Simulation summary

When TiNbO4 in Cmmm, orthorhombic (-2% isotropic strain within the (100) plane) is calculated with GGA-PBEsol, the V/N is 10.7 Å³ per atom.
We ran GGA-PBEsol on Zr3W3Al2C4 in P3m1, trigonal and found that its V/N is 13.5 Å³ per atom.
When FeCo3 in C2/m, monoclinic is calculated with PET-OMat-S (machine-learned potential), the V/N is 11.1 Å³ per atom.
When ordered Sn0.5Si2.5C in Cm, monoclinic is calculated with GGA-PBE, the V/N is 16.6 Å³ per atom.
We ran GGA-PBE on InAuO in Cmme, orthorhombic and found that its V/N is 21.8 Å³ per atom.
When TlGaPAs in R3m is calculated with PW91, the V/N is 26.1 Å³ per atom.
We ran RPBE on InGaAlP3 in P3m1, trigonal and found that its V/N is 23.2 Å³ per atom.
We ran GGA-PBEsol on MoAl12 in Im-3, cubic and found that its V/N is 16.5 Å³ per atom.